DFT results

iridium (Ir) (Fm-3m), (111) cleavage with Rh replacing Ir atoms at the fracture plane, Rh areal density 3.91 nm⁻², i.e. 1 per 4 in-plane primitive cells, uncharged cell, interlayer spacing 2.22 Å at the cut
functional: RPBE on rescaled r2SCAN geometries
remark: the same calculation in r2SCAN missed its lab check
change in relaxed ideal work of fracture per Rh atom (energy at the new surface minus that in the bulk, negative if embrittling): -0.04 eV
relative change in relaxed W$_{sep}$ vs. the pure crystal: -0.5 %